With PET-OMAD-S (machine-learned potential), we obtain for Sn2Ru (I4/mcm, No. 140) (+1% biaxial strain in the (110) plane) a minimum optical phonon frequency ω_min at the Γ point (imaginary modes negative) of 76.00 1/cm.
With HSEsol, we obtain for In2Cd2Zn3S8 (F222, No. 22) a minimum optical phonon frequency ω_min at the Γ point (imaginary modes negative) of 42.62 1/cm.
With HSEsol, we obtain for L12 titanium trialuminide (Pm-3m, No. 221) (+3% shear strain between [110] and [001]) a minimum optical phonon frequency ω_min at the Γ point (imaginary modes negative) of 270.0 1/cm.
With DFT (PBEsol), we obtain for Zn2Ge2P3Sb (C2) (-1.2% uniaxial strain along [010]) a minimum optical phonon frequency ω_min at the Γ point (imaginary modes negative) of 73.42 1/cm.
With DFT (r2SCAN), we obtain for RuTiO3 (R-3, No. 148) a minimum optical phonon frequency ω_min at the Γ point (imaginary modes negative) of 173.4 1/cm.
With DFT (r2SCAN), we obtain for zinc germanate (Zn2GeO4) (I-42m, No. 121) a minimum optical phonon frequency ω_min at the Γ point (imaginary modes negative) of 139.1 1/cm, an average κL at room temperature of 16.93 W m⁻¹ K⁻¹, a κph(300 K) perpendicular to the c axis of 13.67 W m⁻¹ K⁻¹, a c-axis κ_lat at room temperature of 23.44 W m⁻¹ K⁻¹ and a mean κ_lat of the monoisotopic crystal at room temperature of 17.60 W m⁻¹ K⁻¹.
With DFT (r2SCAN), we obtain for BeRb4As2 (R-3m, No. 166) (on the lattice of Cs4BeAs2) a minimum optical phonon frequency ω_min at the Γ point (imaginary modes negative) of 31.40 1/cm.
Calculations on Al2In3NAs4 (Imm2, No. 44) with GFN1-xTB (tight binding) yield a minimum optical phonon frequency ω_min at the Γ point (imaginary modes negative) of -45.60 1/cm.
Calculations on Hg2Cd2SeTe3 (P3m1, No. 156) with DFT (r2SCAN) yield a minimum optical phonon frequency ω_min at the Γ point (imaginary modes negative) of 18.96 1/cm.
With DFT (r2SCAN), we obtain for Cd2La4SrBaO10 (I422, No. 97) (on the lattice of BaSrLa4Zn2O10) a minimum optical phonon frequency ω_min at the Γ point (imaginary modes negative) of 24.72 1/cm, an average ε∞ of 4.568, a zero-frequency electronic refractive index (directional average) of 2.137 and a double refraction (ne − no) of -0.026.
Calculations on Tl2LaKI6 (R3, No. 146) with DFT (PBEsol) yield a minimum optical phonon frequency ω_min at the Γ point (imaginary modes negative) of 21.05 1/cm, an average ε∞ of 4.225 and a zero-frequency electronic refractive index (directional average) of 2.055.
With hybrid DFT (HSE06), we obtain for Al3CuIr (I4mm, No. 107) a minimum optical phonon frequency ω_min at the Γ point (imaginary modes negative) of 88.89 1/cm.
With r2SCAN+rVV10, we obtain for Sb2Se2Te (R3m, No. 160) a minimum optical phonon frequency ω_min at the Γ point (imaginary modes negative) of 45.48 1/cm.
Calculations on magnetite (Fe3O4) (Fd-3m) with DFT (r2SCAN) yield a minimum optical phonon frequency ω_min at the Γ point (imaginary modes negative) of 135.1 1/cm.
Calculations on 3R-niobium disulfide (R3m, No. 160) (+2.25% shear strain between [11-20] and [1-100]) with rVV10 yield a minimum optical phonon frequency ω_min at the Γ point (imaginary modes negative) of 201.2 1/cm.
With DFT (r2SCAN), we obtain for scheelite-type zirconium silicate (+2.4% biaxial strain in the (001) plane, other dimensions held) a minimum optical phonon frequency ω_min at the Γ point (imaginary modes negative) of 183.5 1/cm.